We ran optPBE-vdW on Sc4Zn (space group I4/mmm, #139) and found that its average DOS within approximately ±0.4 eV of the Fermi level is 1.516 states/eV per atom.
We ran r²SCAN on a neutral Mg-on-Pd antisite (site 1 of 5) in MgSc3Pd12 (space group P4/mmm) (32-atom cell) and found that its average DOS within approximately ±0.4 eV of the Fermi level is 0.587 states/eV per atom.
We ran HSE12s on a neutral native Mn interstitial in Al2Au4Mn (space group I4/mmm, #139) (28-atom cell) and found that its average DOS within approximately ±0.4 eV of the Fermi level is 0.259 states/eV per atom, its degree of spin polarisation around E_F is -2.77 %, its net magnetic moment of the simulation cell (spin only) is 4.807 Bohr magnetons and its max. atomic spin moment m_s is 4.603 Bohr magnetons.
We ran HSE on Cd incorporated on the Mg sublattice in CuGaLaMg (space group F-43m, #216) (1 in 8) and found that its average DOS within approximately ±0.4 eV of the Fermi level is 0.358 states/eV per atom.
We ran HSE on Zn incorporated on the Cu sublattice in CuMgPd2 (space group C2/m, #12) (1 in 8) (remark: doubtful: it relaxed to a cell whose proportions differ from the given one's by over 8%) and found that its average DOS within approximately ±0.4 eV of the Fermi level is 0.182 states/eV per atom.
When NbVB2 (space group I41md) is calculated with GGA-PBEsol, the average DOS within approximately ±0.4 eV of the Fermi level is 0.325 states/eV per atom and the mixing enthalpy with respect to I41/amd VB and I41/amd NbB is 50.74 meV per atom.
When a neutral Sb-on-Sn antisite in Sr3Sn4Sb (space group I4/mcm) (32-atom cell) is calculated with optB88-vdW, the average DOS within approximately ±0.4 eV of the Fermi level is 0.448 states/eV per atom.
We ran HSE on a neutral vacancy on the Au sublattice in Al4AuPt (space group P4/mmm, #123) (24-atom cell) and found that its average DOS within approximately ±0.4 eV of the Fermi level is 0.325 states/eV per atom.
We ran vdW-DF2 on Si substituting for C (next to 3 Ta and 3 Zr) in Zr2Ta2WC5 (space group C2/m) (1 in 15) and found that its average DOS within approximately ±0.4 eV of the Fermi level is 0.286 states/eV per atom.
When La incorporated on the Ba sublattice in double perovskite Ba2NiO6Os (1 in 8) is calculated with HSE (remark: doubtful: the run may have ended in a false, metastable or unconverged electronic or spin state), the average DOS within approximately ±0.4 eV of the Fermi level is 0.099 states/eV per atom.
We ran OFR2 on GeTi2 (space group P-62m, #189) and found that its average DOS within approximately ±0.4 eV of the Fermi level is 0.683 states/eV per atom.
When FeNiAu2 (space group P4mm) is calculated with r²SCAN (remark: doubtful: it relaxed to a cell whose proportions differ from the given one's by over 8%), the average DOS within approximately ±0.4 eV of the Fermi level is 0.525 states/eV per atom, the degree of spin polarisation around E_F is -49.29 % and the max. atomic spin moment m_s is 3.253 Bohr magnetons.